Calculated properties

Crystal  Space group  Case  Functional  Remark  Result  experimental value
germanium-alloyed rutile TiO$_{2}$ containing 2 Ge in place of Ti per 8 formula units  -  orthorhombic Imm2, single SQS, no external stress, in the ideal rutile basis with b ≥ a  DFT (LDA)  not checked against measurements  lattice constant a 4.509 Å; lattice constant b 4.509 Å; lattice constant c 2.915 Å; volume per formula unit 29.63 Å³  -
O-substituted wurtzite AlN (anion-site fraction 6.25%) with compensating cation vacancies (cation-site fraction 2.08%)  -  fully relaxed Al$_{47}$N$_{45}$O$_{3}$ supercell  r2SCAN+rVV10  not checked against measurements  lattice constant a 3.104 Å; lattice constant c 4.962 Å  -
wurtzite AlN alloyed with Ca and Ti at 16.7% and 16.7% of the cation sites, respectively  -  (0001) film, ε$_{xx}$ = ε$_{yy}$ = -2%, single SQS cell (Al$_{32}$Ca$_{8}$Ti$_{8}$N$_{48}$)  r2SCAN+rVV10  not checked against measurements  lattice constant a 3.185 Å; lattice constant c 5.191 Å  -
Ca-doped polar orthorhombic Hf$_{0.5}$Zr$_{0.5}$O$_{2}$ (Pca2₁) with Ca on 3.12% of cation sites and charge-compensating vacancies on 1.56% of O sites  -  (001) film, ε$_{xx}$ = ε$_{yy}$ = -3%, single SQS cell (Zr$_{16}$Hf$_{15}$CaO$_{63}$)  DFT-PBEsol  not checked against measurements  lattice constant a 5.088 Å; lattice constant b 4.888 Å; lattice constant c 5.187 Å  -
wurtzite ZnO containing 4.17 at.% magnesium relative to total cations  -  zero pressure, one Zn$_{46}$Mg$_{2}$O$_{48}$ SQS  DFT-PBEsol  not checked against measurements  lattice constant a 3.231 Å; lattice constant c 5.210 Å  -
GaN:Sc (33.3 cat%), layered hexagonal structure with the layers fixed flat  -  in-plane lattice fixed to that of wurtzite (0001) at 0% biaxial strain, one Ga$_{32}$Sc$_{16}$N$_{48}$ special quasirandom structure  DFT (r2SCAN)  not checked against measurements  lattice constant a 3.304 Å; lattice constant c 4.875 Å  -
AlN:Gd (33.3 cat%), layered hexagonal structure with the layers fixed flat  -  in-plane lattice fixed to that of wurtzite (0001) at -2% biaxial strain, one Al$_{32}$Gd$_{16}$N$_{48}$ special quasirandom structure  DFT (LDA)  not checked against measurements  lattice constant a 3.260 Å; lattice constant c 5.244 Å  -
wurtzite Al$_{0.83}$Sc$_{0.17}$N containing 2.08 at.% indium relative to total cations  -  zero pressure, one Al$_{39}$Sc$_{8}$InN$_{48}$ SQS  DFT (LDA)  not checked against measurements  lattice constant a 3.167 Å; lattice constant c 4.983 Å  -
BeO in the B1 (NaCl) phase  -  stress-free, space group Fm-3m, pseudocubic axes a ≤ b ≤ c  r2SCAN+rVV10  the rock-salt cell is probably only metastable; the structure is a saddle, not a minimum  lattice constant a 3.620 Å; lattice constant b 3.620 Å; lattice constant c 3.620 Å; volume per formula unit 11.86 Å³  -
MoSi2  I4/mmm  C11b structure, under a constant hydrostatic pressure of 4 GPa  DFT (r2SCAN)  -  lattice constant a 3.182 Å; lattice constant c 7.778 Å  MoSi2 (C11b, I4/mmm) at ambient pressure: a = 3.206, c = 7.845 Å
Dy-substituted GaN in the zinc blende structure, with a Dy cation site fraction of 25%  -  zero pressure, one Ga$_{36}$Dy$_{12}$N$_{48}$ SQS  DFT-PBEsol  not checked against measurements  lattice constant a 4.678 Å  -
Pca2₁ Hf$_{0.5}$Zr$_{0.5}$O$_{2}$ with In on 6.25% and Ta on 6.25% of the cation sites  -  zero pressure, one Hf$_{14}$Zr$_{14}$In$_{2}$Ta$_{2}$O$_{64}$ SQS  r2SCAN+rVV10  not checked against measurements  lattice constant a 5.250 Å; lattice constant b 5.033 Å; lattice constant c 5.062 Å  -
Ba-doped polar orthorhombic ZrO$_{2}$ (Pca2₁) with Ba on 6.25% of cation sites and charge-compensating vacancies on 3.12% of O sites  -  (111) film, ε$_{xx}$ = ε$_{yy}$ = +2%, single SQS cell (Zr$_{30}$Ba$_{2}$O$_{62}$)  r2SCAN+rVV10  not checked against measurements; the polar phase is strongly distorted  lattice constant a 5.309 Å; lattice constant b 5.106 Å; lattice constant c 5.181 Å  -
Ca-alloyed RP Sr$_{3}$Ti$_{2}$O$_{7}$ (4 Sr → Ca per 2 f.u.)  -  lowest arrangement found, stress-free, space group Cmc21, the ideal Ruddlesden-Popper cell's axes a ≤ b  r2SCAN+rVV10  not checked against measurements  lattice constant a 3.874 Å; lattice constant b 3.874 Å; lattice constant c 19.361 Å; volume per formula unit 145.26 Å³; mean bond angle at the anions that join octahedra 168.1 degrees; largest deviation of a cell angle from 90° 0.6 degrees  -
wurtzite Al0.75Sc0.25N with B on 8.33% of the cation sites  -  (0001) film at -2% biaxial strain, one quasi-random Al32Sc12B4N48 cell  DFT (LDA)  not checked against measurements  lattice constant a 3.123 Å; lattice constant c 5.005 Å  -
Y$_{3}$PbC  Pm$\bar{3}$m, cubic  -  DFT (r2SCAN)  -  lattice constant a 4.908 Å  -
perovskite SrTiO3 with 3 Ba for Sr in 4 formula units  -  lowest arrangement found, (001) film clamped to the lattice of SrRuO3, space group P4mm, pseudocubic axes a ≤ b  r2SCAN+rVV10  not checked against measurements; for one orientation of the dopants  lattice constant a 3.910 Å; lattice constant b 3.910 Å; lattice constant c 4.077 Å; volume per formula unit 62.32 Å³; mean bond angle at the anions that join octahedra 173.8 degrees  -
zirconium-alloyed rutile TiO$_{2}$ containing 3 Zr in place of Ti per 8 formula units  -  one quasirandom arrangement, vanishing stress tensor, sp. gr. Cm, ideal rutile crystal axes labeled so that a ≤ b  r2SCAN+rVV10  not checked against measurements  lattice constant a 4.696 Å; lattice constant b 4.701 Å; lattice constant c 3.068 Å; volume per formula unit 33.86 Å³; largest deviation of a cell angle from 90° 0.2 degrees  -
YPt$_{2}$Si$_{2}$  I4/mmm, tetragonal  -  DFT (r2SCAN)  -  lattice constant a 4.174 Å; lattice constant c 9.821 Å  -
polar orthorhombic (Pca21) Hf0.5Zr0.5O2 with Te on 6.25% of the cation sites  -  stress-free, one quasi-random Hf15Zr15Te2O64 cell  DFT-PBEsol  not checked against measurements  lattice constant a 5.265 Å; lattice constant b 5.050 Å; lattice constant c 5.068 Å  -
polar orthorhombic (Pca21) Hf0.5Zr0.5O2 with Lu on 6.25% of the cation sites and compensating vacancies on 1.56% of the O sites  -  (111) film at -2% biaxial strain, one quasi-random Hf15Zr15Lu2O63 cell  DFT-PBEsol  not checked against measurements  lattice constant a 5.197 Å; lattice constant b 5.011 Å; lattice constant c 5.059 Å  -
rs-ZnO with 41.7 cation% Mg  -  zero pressure, one Zn$_{28}$Mg$_{20}$O$_{48}$ SQS  DFT-PBEsol  not checked against measurements  lattice constant a 4.244 Å  -
Ca-doped polar orthorhombic HfO$_{2}$ (Pca2₁) with Ca on 6.25% of cation sites and charge-compensating vacancies on 3.12% of O sites  -  (001) film, ε$_{xx}$ = ε$_{yy}$ = 0%, single SQS cell (Hf$_{30}$Ca$_{2}$O$_{62}$)  DFT-PBEsol  not checked against measurements  lattice constant a 5.238 Å; lattice constant b 5.022 Å; lattice constant c 5.083 Å  -
wurtzite AlN containing 8.33 at.% indium relative to total cations  -  (0001) film, ε$_{xx}$ = ε$_{yy}$ = +3%, single SQS cell (Al$_{44}$In$_{4}$N$_{48}$)  DFT (r2SCAN)  not checked against measurements  lattice constant a 3.236 Å; lattice constant c 4.952 Å  -
rock salt ZnO with Li on 4.17% of the cation sites and Ga on 4.17% of the cation sites  -  stress-free, one quasi-random Zn44Li2Ga2O48 cell  DFT (r2SCAN)  not checked against measurements  lattice constant a 4.259 Å  -
GaN:Sc (25 cat%), layered hexagonal structure with the layers fixed flat  -  in-plane lattice fixed to that of wurtzite (0001) at 0% biaxial strain, one Ga$_{36}$Sc$_{12}$N$_{48}$ special quasirandom structure  DFT-PBEsol  not checked against measurements  lattice constant a 3.268 Å; lattice constant c 4.884 Å  -
layered hexagonal (held flat) AlN  -  clamped to the wurtzite phase's (0001) plane at -2% biaxial strain  DFT (r2SCAN)  not checked against measurements  lattice constant a 3.045 Å; lattice constant c 4.525 Å  -
wurtzite AlN with Ca on 8.33% of the cation sites and Ta on 4.17% of the cation sites  -  stress-free, one quasi-random Al42Ca4Ta2N48 cell  r2SCAN+rVV10  not checked against measurements  lattice constant a 3.177 Å; lattice constant c 5.033 Å  -
wurtzite AlN alloyed with Ca and Ti at 8.33% and 8.33% of the cation sites, respectively  -  (0001) film, ε$_{xx}$ = ε$_{yy}$ = -3%, single SQS cell (Al$_{40}$Ca$_{4}$Ti$_{4}$N$_{48}$)  DFT (LDA)  not checked against measurements  lattice constant a 3.067 Å; lattice constant c 5.097 Å  -
Pca2₁ HfO$_{2}$ with Y on 6.25% and Ta on 6.25% of the cation sites  -  (001) film, ε$_{xx}$ = ε$_{yy}$ = +2%, single SQS cell (Hf$_{28}$Y$_{2}$Ta$_{2}$O$_{64}$)  r2SCAN+rVV10  not checked against measurements  lattice constant a 5.343 Å; lattice constant b 5.131 Å; lattice constant c 5.000 Å  -
zinc blende Al0.67Sc0.33N with Lu on 8.33% of the cation sites  -  stress-free, one quasi-random Al28Sc16Lu4N48 cell  r2SCAN+rVV10  not checked against measurements  lattice constant a 4.590 Å  -
NaCl-type ZnO with Sc on 4.17% of cation sites, compensated by 2.08% cation-site vacancies  -  zero pressure, one Zn$_{45}$Sc$_{2}$O$_{48}$ SQS  r2SCAN+rVV10  -  lattice constant a 4.260 Å  -